Computed values

formula & space group & system & functional & remark & result & measured \\
\hline
MgTa3B8 & P6/mmm & - & DFT (PBEsol) & - & lowest q = 0 optical phonon frequency ν_opt (minus sign if imaginary) 87.55 1/cm & - \\
Hf4Si3GeS4 & I-42m & on the lattice of Nb4Si3GeS4 & r2SCAN+rVV10 & - & lowest q = 0 optical phonon frequency ν_opt (minus sign if imaginary) 109.3 1/cm & - \\
Cr₂Fe & Cmcm, no. 63 & - & DFT (PBEsol) & - & lowest q = 0 optical phonon frequency ν_opt (minus sign if imaginary) 142.3 1/cm & - \\
SbTe₅ & P2/m, no. 10 & ε_biax = +2% in the (001) plane & DFT (r2SCAN) & - & lowest q = 0 optical phonon frequency ν_opt (minus sign if imaginary) -55.22 1/cm & - \\
ordered Zr₀.₅Ti₀.₅MoSi & P4mm, no. 99 & - & DFT (PBEsol) & - & lowest q = 0 optical phonon frequency ν_opt (minus sign if imaginary) 133.8 1/cm & - \\
Mo₂Ta₂C₃ & C2/m, no. 12 & - & DFT (r2SCAN) & - & lowest q = 0 optical phonon frequency ν_opt (minus sign if imaginary) 124.0 1/cm & - \\
InGaO₃ & Cmc2₁, no. 36 & ε = +1.5% along [100], all other strain components zero & MACE-MPA-0+D3(BJ) (machine-learned potential) & - & lowest q = 0 optical phonon frequency ν_opt (minus sign if imaginary) 69.89 1/cm & - \\
Ga5PAs4 & I-4m2 & - & hybrid DFT (HSE06) & - & lowest q = 0 optical phonon frequency ν_opt (minus sign if imaginary) 65.25 1/cm & - \\
InAl2N3 & I-4m2 & - & DFT (PBEsol) & - & lowest q = 0 optical phonon frequency ν_opt (minus sign if imaginary) 156.6 1/cm; mean phonon thermal conductivity κ_ph at a temperature of 300 K 89.86 W/mK; κ_ph(300 K) perpendicular to the c axis 109.5 W/mK; mean κ_lat of the monoisotopic crystal at T = 300 K 90.44 W/mK & - \\
MgAl2O4 spinel & Fd-3m & +2.4% uniaxial strain along [111], other dimensions held & DFT (PBEsol) & - & lowest q = 0 optical phonon frequency ν_opt (minus sign if imaginary) 246.0 1/cm; average electronic part of the relative permittivity 3.140; long-wavelength index of refraction (isotropic average) 1.772; n_e − n_o 0.012 & unstrained MgAl2O4 (Fd-3m): electronic permittivity 3 (from n squared); unstrained MgAl2O4 (spinel, Fd-3m): refractive index 1.715 (typical value, natural gem) \\
ordered Mg₀.₂₅Cd₀.₂₅Zn₀.₅O & R3m, no. 160 & - & MACE-MPA-0 (machine-learned potential) & - & lowest q = 0 optical phonon frequency ν_opt (minus sign if imaginary) 46.53 1/cm & - \\
K₂ThCu₂S₄ & C2/m, no. 12 & ε_biax = +1% in the (100) plane & DFT (r2SCAN) & - & lowest q = 0 optical phonon frequency ν_opt (minus sign if imaginary) 69.17 1/cm; average electronic part of the relative permittivity 5.280; long-wavelength index of refraction (isotropic average) 2.298 & - \\
monoclinic Ga₂O₃ & - & ε_biax = +3% in the (010) plane & DFT (r2SCAN) & - & lowest q = 0 optical phonon frequency ν_opt (minus sign if imaginary) 108.2 1/cm; average electronic part of the relative permittivity 3.863; long-wavelength index of refraction (isotropic average) 1.966 & unstrained Ga2O3 (C2/m): refractive index 1.93; unstrained Ga2O3 (β, C2/m): electronic permittivity 3.53 \\
SrLaAg₂Ga₂ & P3̄m1, no. 164 & - & DFT (PBEsol) & doubtful: it relaxed to a cell whose proportions differ from the given one's by over 8% & lowest q = 0 optical phonon frequency ν_opt (minus sign if imaginary) 67.18 1/cm & - \\
MoTiAl₂ & P4/mmm, no. 123 & - & DFT (r2SCAN) & doubtful: differences from other cells or methods may come from unequal k-meshes, smearings or other settings & lowest q = 0 optical phonon frequency ν_opt (minus sign if imaginary) 220.4 1/cm & - \\
CdSnSb₂ & I4̄2d, no. 122 & ε_biax = -2.4% in the (100) plane & PET-MAD-S 1.6+D3(BJ) (machine-learned potential) & - & lowest q = 0 optical phonon frequency ν_opt (minus sign if imaginary) 35.65 1/cm & - \\
MnAu₅ & Cmmm, no. 65 & in the MnPd₅ lattice & DFT (PBEsol) & - & lowest q = 0 optical phonon frequency ν_opt (minus sign if imaginary) 98.08 1/cm & - \\
AgH₄WNS₄ & I4̄, no. 82 & - & HSE06+D3(BJ) & - & lowest q = 0 optical phonon frequency ν_opt (minus sign if imaginary) -169.0 1/cm & - \\
CsLi₂AsBr₆ & R3̄, no. 148 & - & PET-OMat-S (machine-learned potential) & - & lowest q = 0 optical phonon frequency ν_opt (minus sign if imaginary) 28.94 1/cm & - \\
IrSbP & P2₁/c, no. 14 & ε_biax = +3% in the (001) plane, all other strains zero & DFT (r2SCAN) & - & lowest q = 0 optical phonon frequency ν_opt (minus sign if imaginary) 97.60 1/cm & - \\
Rb₃NaAuICl₂ & Pm, no. 6 & under +1.5% shear between [100] and [010] & hybrid DFT (HSE06) & - & lowest q = 0 optical phonon frequency ν_opt (minus sign if imaginary) 27.86 1/cm & - \\
LaH2Br & R-3m & at 6 GPa & r2SCAN+D3(BJ) & - & lowest q = 0 optical phonon frequency ν_opt (minus sign if imaginary) 52.74 1/cm & - \\
CuPt-ordered InAlP2 & R3m & -1% biaxial strain in the (0001) plane & DFT (PBEsol) & - & lowest q = 0 optical phonon frequency ν_opt (minus sign if imaginary) 74.50 1/cm; mean phonon thermal conductivity κ_ph at a temperature of 300 K 36.00 W/mK; κ_ph(300 K) perpendicular to the c axis 39.97 W/mK; κ_L along the c axis at 300 K 28.06 W/mK; mean κ_lat of the monoisotopic crystal at T = 300 K 36.13 W/mK & - \\
Na2Cd2F4BrCl & I4mm & - & DFT (PBEsol) & - & lowest q = 0 optical phonon frequency ν_opt (minus sign if imaginary) 41.96 1/cm; average electronic part of the relative permittivity 2.660; long-wavelength index of refraction (isotropic average) 1.631; n_e − n_o 0.117 & - \\
NaCl-type InSe & - & ε = +3% along [001], all other strain components zero & DFT (PBEsol) & - & lowest q = 0 optical phonon frequency ν_opt (minus sign if imaginary) 58.12 1/cm & - \\
TaMoGa & I4mm, no. 107 & - & hybrid DFT (HSE06) & - & lowest q = 0 optical phonon frequency ν_opt (minus sign if imaginary) 186.2 1/cm & - \\
CaScLi2Ga2 & P-3m1 & - & DFT (r2SCAN) & - & lowest q = 0 optical phonon frequency ν_opt (minus sign if imaginary) 92.56 1/cm & - \\
Rb₂KInBr₄ & P2/m, no. 10 & - & DFT (r2SCAN) & - & lowest q = 0 optical phonon frequency ν_opt (minus sign if imaginary) 25.05 1/cm; average electronic part of the relative permittivity 2.935; long-wavelength index of refraction (isotropic average) 1.713 & - \\
AgSeO₃ & P2₁/m, no. 11 & in the AgTeO₃ lattice & MACE-MPA-0 (machine-learned potential) & - & lowest q = 0 optical phonon frequency ν_opt (minus sign if imaginary) -311.6 1/cm & - \\
SrCuGe₃ & I4mm, no. 107 & - & hybrid DFT (HSE06) & - & lowest q = 0 optical phonon frequency ν_opt (minus sign if imaginary) 93.66 1/cm & - \\
ordered Cd₂Si₀.₅Ge₀.₅O₄ & F4̄3m, no. 216 & in the Zn₄SiGeO₈ lattice & DFT (PBEsol) & - & lowest q = 0 optical phonon frequency ν_opt (minus sign if imaginary) -48.00 1/cm; average electronic part of the relative permittivity 4.269; long-wavelength index of refraction (isotropic average) 2.066; n_e − n_o 0.000 & - \\
Ru₃As₇P₅ & P1, no. 1 & +3% uniaxial strain parallel to [010] & DFT (r2SCAN) & - & lowest q = 0 optical phonon frequency ν_opt (minus sign if imaginary) 123.9 1/cm & - \\